{"compound": "WSn2S6", "space_group": "C2/m", "system": "+2% uniaxial strain along [010]", "method": "rev-vdW-DF2", "DOS within ~0.2 eV of E_F [states/eV per atom]": 0.485, "energy difference ΔE with respect to the unstrained lattice [meV/atom]": 2.336, "uniaxial normal stress (compression negative) [GPa]": 1.878}